1. orthorhombic Cs2PdSe2 (space group Immm): r2SCAN+rVV10 nearest-neighbour Pd–Se distance 2.51 Å, nearest-neighbour Cs–Se distance 3.62 Å
2. tetragonal RhRuTaO6 (space group P42nm): r2SCAN net magnetization 0.0 Bohr magnetons per atom
3. NaCuPO4 (space group P212121): r2SCAN ΔE to next VB (same spin) 0.00 eV
4. full-Heusler Ru2CrSi: r2SCAN number of electrons in occupied 4d states per Ru atom 7.4, mean energy of the filled ruthenium 4d states measured from the valence band edge -3.28 eV, number of electrons in occupied 3d states per Cr atom 4.9, mean energy of the filled chromium 3d states measured from the valence band edge -2.54 eV, number of electrons in occupied 3p states per Si atom 2.7, mean energy of the filled silicon 3p states measured from the valence band edge -4.89 eV
5. monoclinic RbHg2S2Br (space group P21/m): r2SCAN+rVV10 nearest-neighbour Hg–S distance 2.35 Å, nearest-neighbour Rb–S distance 3.31 Å, nearest-neighbour Rb–Br distance 3.36 Å
6. B2 SrCd: r2SCAN interband part of Im ε(ω) at a photon energy of 0.5 eV 65, interband part of Im ε(ω) at a photon energy of 0.75 eV 27, interband part of Im ε(ω) at a photon energy of 1 eV 11, interband part of Im ε(ω) at a photon energy of 1.25 eV 6.7, interband part of Im ε(ω) at a photon energy of 1.5 eV 6.0, interband part of Im ε(ω) at a photon energy of 2 eV 11
7. tetragonal LaMgSi (space group P4/nmm): r2SCAN (remark: metallic, and in good metals electrons carry most of the heat) Pugh's ductility index (B/G) 1.41, speed of longitudinal sound waves 5.28 km s⁻¹, shear sound velocity 3.19 km s⁻¹, mean sound velocity vm 3.53 km s⁻¹, θ_Debye 362 K, glass limit of κ_lat 0.77 W m-1 K-1
8. tetragonal Ti3CrPt12 (space group P4/mmm): r2SCAN shear modulus 110 GPa, elastic modulus 288 GPa, Poisson ratio 0.31, mass per unit volume 17.5 g/cc, hydrostatic bulk modulus 249 GPa, universal elastic anisotropy (AU) 0.33